Computed values

According to PBEsol on r2SCAN geometries, an extra Na atom in amorphous WO3 (charge +1, mean over cells) (remark: not checked against measurements; a learned potential made the glass) has a migration barrier over 10 Å from the lowest-energy site of 0.68 eV.

At the ωB97M-V//ωB97X-D3(BJ) level, gaseous CoH(chd)⁻ (quartet, anion of: (1,3-cyclohexadiene)hydridocobalt) (remark: the doublet is spin-contaminated, so the true gap may differ much; a ground state's spin is unsure) shows an electronic energy of the doublet relative to the quartet of 0.11 eV.

According to ωB97X-D3(BJ), gaseous MoF5(SH)⁻ (doublet, anion of: pentafluoro(sulfanyl)molybdenum) has a Hirshfeld charge on Mo of 0.81 e, a lowest F Hirshfeld atomic charge of -0.34 e, a most positive Hirshfeld charge on a single F atom of -0.27 e, a Hirshfeld charge on the SH ligand of -0.28 e, a Hirshfeld spin population ρ_spin(Mo) of 0.81 and a minimum stockholder (Hirshfeld) spin population at an individual F atom of -0.01.

At the PBEsol level, Mn migration by the interstitial mechanism in rutile GeO2 in P42/mnm (path: the lowest for long-range travel along one line, charge +3) (remark: the supercell may bias an open shell's anisotropy; not checked against measurements) shows a dE_m/dε for in-plane biaxial strain, (001) plane (ε > 0 in tension) of -58 meV/% and a strain coefficient of the migration energy under uniaxial tension along [100] of -14 meV/%.

At the r2SCAN+rVV10 level, the reaction N-Hf(C5H5)(NMe2)2* + NH3 → N-Hf(C5H5)(NH2)(NMe2)* + HNMe2 (co-reactant's ligand exchange; following N-H* + HfCp(NMe2)3 → N-Hf(C5H5)(NMe2)2* + HNMe2; the grafted Hf is bonded to one NH of the surface) on β-Si₃N₄(0001) substrate with reactive-site densities of 6.0 NH₂/nm² and 6.0 NH/nm² (1.50 nm² cell) shows a zero-point vibrational contribution to the activation energy out of the adsorbed precursor state of -0.09 eV, a ZPE correction to the transition state energy, referenced to the separated reactants of -0.02 eV, a ΔZPE_ads before reaction of 0.07 eV and a zero-point energy correction to the reaction energy from the separated reactants to the separated products of 0.02 eV.

According to r2SCAN+rVV10, the reaction [O]* + MoCl5 → Cl* + [O]MoCl4 at a full inhibitor layer of butanoic acid (bound by nPrCOOH → C4H7O* + O* + ½ H2; 4.0 per nm²) on bare W(110) (1.48 nm² cell) (remark: not checked against measurements) has a ΔE_rxn (separated reactants → separated products) of 0.83 eV.

According to ωB97M-V//ωB97X-D3(BJ), gas-phase fragmentation of the WClBr₄⁻ anion to Cl⁻ and neutral WBr₄ (remark: not checked against measurements; far from the other functionals) has a dissociation energy D_0 of 2.67 eV.

According to LAK on r2SCAN geometries, an H on metal at an O vacancy holding two H (charge +2) in amorphous oxide with a metal composition of In:Ga:Zn = 2:1:2 (remark: such values missed their lab check, which had only other elements; a learned potential made the glass; some sites aren't minima in HSE06) has an unsigned quadrupolar coupling C_Q of the ²H nucleus, average of 4 sites of 0.053 MHz, a ²H nuclear quadrupole coupling constant C_Q (absolute value, minimum over 4 sites) of 0.031 MHz, a largest absolute ²H quadrupole coupling constant C_Q among 4 sites of 0.076 MHz and a 1σ spread in the magnitude of C_Q(²H) across 4 sites of 0.021 MHz.

According to HSE06 ΔSCF on r2SCAN+rVV10 geometries, a C atom (bonded to 3 H and Al; C-Al 1.96 Å) of intact adsorbed AlMe3 on amorphous HfO2 with 6.7 OH per nm² (coverage 0.84 per nm²) (remark: not checked against measurements; one small patch, and a learned potential made the glass; a bond of the surface opens) has a C 1s photoelectron binding-energy shift ΔEb, taking C bonded to 3 H and Al in gaseous (CH3)3Al as zero of -1.67 eV.

At the PBEsol on r2SCAN geometries level, slip by 1/2[110] on the (001) plane in Ir in No. 225 (remark: not checked against measurements) shows an unstable SFE with out-of-plane relaxation only of 1249 mJ/m².

At the rev-vdW-DF2 level, substitutional B on one Al site 4.0 Å below the Al-terminated Al₃Ta(110) surface (remark: this method missed its lab check on pure metals) shows a substitution energy of B for Al (B referenced to gas-phase BH₃ minus 3/2 H₂, Al to solid Al) of 0.31 eV.

According to HSE06, interstitial Ni in ZrO2 in Pca21 (remark: a lower state may be missing; this method missed its lab check on levels) has a ZPL energy for hole capture by the +1 charge state of 2.87 eV, a lattice reorganization energy λ (h⁺ capture, initial q = +1) of 1.36 eV, an average phonon energy for hole capture in charge state +1 of 55 meV, a lower limit of the Huang-Rhys parameter for hole capture at q = +1 of 24.7, a crossing-point barrier for nonradiative multiphonon hole capture by the center in charge state +1 of 0.42 eV and a photoluminescence peak energy for radiative recombination of a valence-band hole with the defect in charge state +1 of 1.51 eV.

At the HSE06 on r2SCAN geometries level, an O atom (bonded to 4 In at 2.02 to 2.36 Å) in amorphous In2O3 (defect-free, quenched sample 4) (remark: such values missed their lab check; a learned potential made the glass) shows a ¹⁷O quadrupolar coupling constant C_Q of 1.98 MHz.

At the DD-PBE0 on HSE06 geometries level, an aluminum vacancy in α-Al₂O₃ (charge 0, spin 3/2, about C3 symmetry, nucleus: Al with 6 O at 1.85 to 1.97 Å, 4.0 Å from the atom with the most spin, mean of 3 alike) (remark: the ground state is unsure) shows an e²qQ/h of ²⁷Al of 2.69 MHz and an atomic spin population (Voronoi partitioning) of 0.005 electrons.

According to r2SCAN, a Ga atom (bonded to 4 O; 3.62 Å from the defect) at an O vacancy holding one H (charge -1; as H on metal; the missing O was bonded to 2 In, 1 Ga and 1 Zn; nearest metals In at 1.9 Å, Ga at 1.9 Å, Zn at 2.0 Å, In at 2.7 Å and Ga at 3.6 Å) in amorphous phase of InGaZnO₄ (270 K/ps quench) (remark: not checked against measurements; a learned potential made the glass; it may ionize in a larger cell; metals trap two of the electrons, and in HSE06 such forms are almost never as stable as charge +1; without the cell's charged background, about 0.2 eV higher per unit of positive charge; with the core hole its sign may differ) has a Ga 1s binding energy shift in the initial-state approximation, relative to the Ga mean in the pristine film of 0.09 eV and an initial-state Ga 1s core-level shift (CLS) from the same atom's binding energy in the pristine structure of 0.00 eV.

At the r2SCAN level, a nitrogen-for-oxygen substitution adjacent to a sulfur-for-oxygen substitution in low quartz (SiO₂) (charge 0, C1 symmetry) shows an average N–Si bond length over 2 bonds to the defect N of 1.683 angstrom and a net integrated spin magnetization of 1 μB.